DFT results

When Be replacing Zn in Zn4SeS3 [P-43m, No. 215] (ordered phase of the alloy) is calculated with DD-RSH-CAM, the distance between Be and its nearest neighbor S in the 0 charge state is 2.15 angstrom and the displacement of Be from the lattice site in charge state 0 is 0.01 angstrom.